Task: estimate the DFT-PBEsol result for the (100) facet of SrMgPt2Sn in I-4m2 (slab thickness = 4.3 Å).
Answer: surface energy 1.0 J/m²

Task: estimate the r2SCAN+D3(BJ) result for Hf3ZrS6Se2 in P3m1.
Answer: lattice constant a 3.669 Å and lattice constant c 23.82 Å

Task: estimate the DFT-HSE06 result for the (100) facet of SrPdAl3 in I4mm (slab thickness = 8.7 Å).
Answer: calculated band gap 0.0 eV

Q: What does DFT-PBEsol give for Fe2CoPt3 in Cmmm?
A: The lowest optical phonon at the zone centre (negative if imaginary) is 78.87 cm⁻¹.

Q: What does r2SCAN+SOC give for the (10-10) facet of RhPt2Ga2 in P-3m1 (slab thickness = 10.7 Å)?
A: The work function is 4.7 eV.

Task: estimate the DFT-PBEsol result for Gd substituting for Cd in CdO in Fm-3m (1 in 16) (remark: doubtful).
Answer: substitution energy -5.5 eV

Task: estimate the DFT-r2SCAN result for Ti2W5 in R-3m.
Answer: density of states within about 0.4 eV of the Fermi level 0.808 states/eV per atom

Q: What does r2SCAN+rVV10 give for the (100) surface of Co3PtPd2 in C2/m (21.9 Å film)?
A: The density of states within about 0.2 eV of the Fermi level is 0.884 states/eV per atom, the spin polarisation near the Fermi level is -70.42 % and the largest spin moment on one atom is 2.205 μB.

Q: What does DFT-PBEsol give for neutral Pt on the Mg site (Pt_Mg) (4-fold site) in Mg6RhPt in C2/m (32-atom host supercell)?
A: The mean outward shift of the defect site's first shell of neighbours is -0.065 Å and the largest shift of a host atom is 0.141 Å.

Task: estimate the DFT-HSE06 result for N incorporated on the S sublattice (N_S) in a sheet of Ga2SeS (sublattice concentration 1/8).
Answer: electron affinity 5.3 eV

Q: What does DFT-r2SCAN give for Sc5ZrAg4 in P4/mmm?
A: The volume is 21 Å³ per atom.

Q: What does TM give for ZrRu17 in P-6m2 (long dopant–dopant distance)?
A: The density of states within about 0.4 eV of the Fermi level is 0.897 states/eV per atom.

Task: estimate the DFT-r2SCAN result for Ti substituting for Zn in ZnMoO4 in P2/c (1 in 4).
Answer: net spin moment of the cell 2 μB and largest spin moment on one atom 0.485 μB

Q: What does DFT-PBEsol give for the (100) surface of Ca2Au2Cu in Immm (6.3 Å film) (remark: doubtful)?
A: The density of states within about 0.2 eV of the Fermi level is 0.541 states/eV per atom.

Task: estimate the r2SCAN+D3(BJ)+SOC result for the (110) facet of Ir2PdGa3 in P4/mmm (slab thickness = 10.3 Å).
Answer: density of states within about 0.2 eV of the Fermi level 0.395 states/eV per atom

Q: What does DFT-PBEsol give for the (010) facet of wurtzite-derived CdGeN2 (slab thickness = 13.7 Å)?
A: The ionization potential is 5.9 eV.

Task: estimate the DFT-HSE06 result for the (100) facet of SrLaCo in Cmcm (slab thickness = 5.9 Å) (remark: doubtful: a label or description may not fit the structure that was computed).
Answer: density of states within about 0.2 eV of the Fermi level 0.630 states/eV per atom, spin polarisation near the Fermi level 2.41 % and largest spin moment on one atom 1.758 μB

Q: What does WC give for LaZrNi4Ga2 in P-6m2 (remark: doubtful: it includes the strain energy of another functional's geometry)?
A: The energy of formation is -0.5 eV per atom.

Task: estimate the DFT-r2SCAN result for BiSb7O14 in P1.
Answer: volume 15 Å³ per atom

Q: What does DFT-r2SCAN give for As incorporated on the Te sublattice (As_Te) (site 2 of 2) in CsKNa2Te2 in P4mm (sublattice concentration 1/8)?
A: The calculated widest gap near the Fermi level is 1.741 eV and the calculated gap between filled and empty levels is 0.000 eV.

Q: What does r2SCAN+D3(BJ) give for a neutral Li interstitial (Li_i) in YSc5InN7 in Cm (28-atom simulation cell, with respect to the elemental phases)?
A: The defect formation energy is 2.3 eV.

Task: estimate the DFT-HSE06 result for the (110) facet of Zr2Ti2CrN5 in I4mm (slab thickness = 8.7 Å) (remark: not the ground state).
Answer: work function 2.3 eV

Q: What does evGW@r2SCAN give for cristobalite-type GeO2 in P41212?
A: The calculated band gap is 7.6 eV.
When GeO2 (rutile, P42/mnm) is measured, the band gap is 4.6 eV.

Q: What does DFT-HSE06 give for Ga6Al15Si2P19 in P1 (long dopant–dopant distance)?
A: The calculated gap between filled and empty levels is 0.000 eV.